DFT results

When BaPdPt₂O₆ (Cmmm) is calculated with MACE-MPA-0 (machine-learned potential), the lowest Γ-point phonon frequency excluding acoustic modes (imaginary reported as negative) is 71.74 cm⁻¹.
When BaTaNbO6 (Cm) is calculated with r²SCAN, the lowest Γ-point phonon frequency excluding acoustic modes (imaginary reported as negative) is 81.20 cm⁻¹, the direction-averaged optical dielectric constant is 3.775 and the zero-frequency electronic refractive index (directional average) is 1.943.
We ran r²SCAN on Nb3Ru4Cu (I4/mmm) (-3.6% biaxial strain in the (001) plane, other dimensions held) and found that its lowest Γ-point phonon frequency excluding acoustic modes (imaginary reported as negative) is 118.0 cm⁻¹.
We ran r²SCAN on HfFeGa₅ (P4/mmm) (uniaxially strained by -1.2% along [100]) and found that its lowest Γ-point phonon frequency excluding acoustic modes (imaginary reported as negative) is 99.27 cm⁻¹.
We ran PET-OMat-S+D3(BJ) (machine-learned potential) on In₃GaAlSb₅ (Cm) and found that its lowest Γ-point phonon frequency excluding acoustic modes (imaginary reported as negative) is 31.10 cm⁻¹.
When Ti₄V₄C₃N (I4mm) is calculated with MACE-MPA-0 (machine-learned potential), the lowest Γ-point phonon frequency excluding acoustic modes (imaginary reported as negative) is 170.3 cm⁻¹.
When Ti₄CO (P2/m) (with the lattice vectors of Zr₄CO) is calculated with MACE-MPA-0 (machine-learned potential), the lowest Γ-point phonon frequency excluding acoustic modes (imaginary reported as negative) is 127.7 cm⁻¹.
When Ba₂ZnSeO₆ (Fm3̄m) (biaxially strained by +2.4% in the (001) plane) is calculated with PET-MAD-S 1.6+D3(BJ) (machine-learned potential), the lowest Γ-point phonon frequency excluding acoustic modes (imaginary reported as negative) is 62.98 cm⁻¹.
We ran HSE06 on Cd₃HgMn₂Te₆ (P3m1) (with the lattice vectors of Cd₃HgZn₂Te₆) and found that its lowest Γ-point phonon frequency excluding acoustic modes (imaginary reported as negative) is 16.93 cm⁻¹.
When Ca₂LaTaO₆ (R3̄) (biaxially strained by -0.8% in the (0001) plane) is calculated with r²SCAN, the lowest Γ-point phonon frequency excluding acoustic modes (imaginary reported as negative) is 117.8 cm⁻¹, the direction-averaged optical dielectric constant is 4.061, the zero-frequency electronic refractive index (directional average) is 2.015 and the double refraction (n_e − n_o) is -0.002.
We ran SevenNet-0 (machine-learned potential) on NiZnGa (Pmmm) and found that its lowest Γ-point phonon frequency excluding acoustic modes (imaginary reported as negative) is 68.19 cm⁻¹.
When ZrNbAs (I4/mmm) is calculated with PBEsol, the lowest Γ-point phonon frequency excluding acoustic modes (imaginary reported as negative) is 112.9 cm⁻¹.
When HfRuNiAl (F-43m) is calculated with HSE06, the lowest Γ-point phonon frequency excluding acoustic modes (imaginary reported as negative) is 183.0 cm⁻¹.
When LiScTe₂ (P3̄m1) is calculated with r²SCAN, the lowest Γ-point phonon frequency excluding acoustic modes (imaginary reported as negative) is 95.50 cm⁻¹.
We ran r2SCAN+D3(BJ)-ATM on LiCuIn₂Te₄ (I4̄2m) and found that its lowest Γ-point phonon frequency excluding acoustic modes (imaginary reported as negative) is 45.92 cm⁻¹.
When NiPtAg₂O₄ (P2/m) (uniaxially strained by +1.5% along [010]) is calculated with PBEsol, the lowest Γ-point phonon frequency excluding acoustic modes (imaginary reported as negative) is 14.67 cm⁻¹.
We ran HSE06+D3(BJ) on Sb₂OSe₂ (C2/m) and found that its lowest Γ-point phonon frequency excluding acoustic modes (imaginary reported as negative) is 36.11 cm⁻¹.
We ran r²SCAN on KRbNaBiF₆ (F4̄3m) and found that its lowest Γ-point phonon frequency excluding acoustic modes (imaginary reported as negative) is -87.52 cm⁻¹.
When HgSnBiP (I212121) is calculated with PET-OMat-S (machine-learned potential), the lowest Γ-point phonon frequency excluding acoustic modes (imaginary reported as negative) is 18.06 cm⁻¹.
We ran optB88-vdW on NiSn (P63/mmc) (on the lattice of IrSn) and found that its lowest Γ-point phonon frequency excluding acoustic modes (imaginary reported as negative) is 36.10 cm⁻¹.
When KNaCu₂Se₂ (P3̄m1) (biaxially strained by -2% in the (0001) plane) is calculated with r²SCAN, the lowest Γ-point phonon frequency excluding acoustic modes (imaginary reported as negative) is 51.46 cm⁻¹.
We ran PET-OMat-S (machine-learned potential) on LaLuZrGa₂ (I4̄m2) and found that its lowest Γ-point phonon frequency excluding acoustic modes (imaginary reported as negative) is 61.58 cm⁻¹.
When AgGa3P2Se2 (P-4m2) is calculated with PET-OMAD-S (machine-learned potential), the lowest Γ-point phonon frequency excluding acoustic modes (imaginary reported as negative) is 40.10 cm⁻¹, the Tr(κ_L)/3 at room temperature is 2.924 W/mK, the κ_L (⊥ c, 300 K) is 3.715 W/mK, the lattice thermal conductivity parallel to c (300 K) is 1.341 W/mK and the average κ_L at room temperature (isotopically pure) is 2.963 W/mK.
When Cd₂Zn₃S₄Te (R3m) is calculated with PBEsol, the lowest Γ-point phonon frequency excluding acoustic modes (imaginary reported as negative) is 19.11 cm⁻¹.
We ran MACE-MPA-0 (machine-learned potential) on GdCo₂Ge₂ (I4/mmm) (remark: not the ground state) and found that its lowest Γ-point phonon frequency excluding acoustic modes (imaginary reported as negative) is 89.12 cm⁻¹.
When Sc2AlGaN4 (C2/m) is calculated with PET-OMat-S (machine-learned potential), the lowest Γ-point phonon frequency excluding acoustic modes (imaginary reported as negative) is 134.5 cm⁻¹.
When La₂Cu (R3̄m) is calculated with PBEsol, the lowest Γ-point phonon frequency excluding acoustic modes (imaginary reported as negative) is 49.95 cm⁻¹.
When Rb₂CdThSe₄ (P2/m) is calculated with PET-OMat-S (machine-learned potential), the lowest Γ-point phonon frequency excluding acoustic modes (imaginary reported as negative) is 28.83 cm⁻¹.
When VMnGa (I4mm) (uniaxially strained by -0.75% along [001]) is calculated with PET-OMat-S (machine-learned potential), the lowest Γ-point phonon frequency excluding acoustic modes (imaginary reported as negative) is 182.8 cm⁻¹.
When RbNaPtH₂ (R3m) is calculated with MACE-MPA-0+D3(BJ) (machine-learned potential), the lowest Γ-point phonon frequency excluding acoustic modes (imaginary reported as negative) is 43.26 cm⁻¹.
We ran HSE06 on Sn2GeSi (P3m1) and found that its lowest Γ-point phonon frequency excluding acoustic modes (imaginary reported as negative) is 33.95 cm⁻¹.
We ran PBEsol on AuCdGaTe₃ (Cm) and found that its lowest Γ-point phonon frequency excluding acoustic modes (imaginary reported as negative) is 22.62 cm⁻¹.